1. Au₄BaBi₂Ca (space group No. 166): r2SCAN+rVV10 colour parameter L* 80, redness (a*) 5, yellowness (b*) 11, chroma in the CIE L*a*b* colour space 12
2. Hf3VC2As2 (space group P3m1): r2SCAN bulk modulus B0 168 GPa
3. C₈H₁₀N₄NiO₆ (space group No. 14): r2SCAN+rVV10 occupation n_2p per N atom 3.4, mean energy of the filled nitrogen 2p states measured from the valence band edge -5.68 eV, occupation n_1s per H atom 0.5, mean energy of the filled hydrogen 1s states measured from the valence band edge -7.40 eV
4. C₁₁H₁₄O₃S₂ (space group No. 4): r2SCAN+rVV10 shifted to the HSE06 gap principal refractive index at 589 nm (37° from a) 1.63, refractive index along the b axis at 589 nm 1.82, n (λ = 589 nm, E at 20° to c) 1.90